DFT results

We ran r2SCAN on one impact of a neutral 50 eV Ar atom on Si(100)-(2×1):Cl with one Cl per dimer Si atom (incident at 30° from the normal, on a line that passes 1.19 Å from Cl 1.9 Å above the top and 1.03 Å from Si 1.2 Å below the top, slab at 0 K) (remark: not checked against measurements; one trajectory, not a mean) and found that its energy of the relaxed post-impact slab and all outgoing species at rest, relative to the initial slab plus the isolated projectile is 7.07 eV.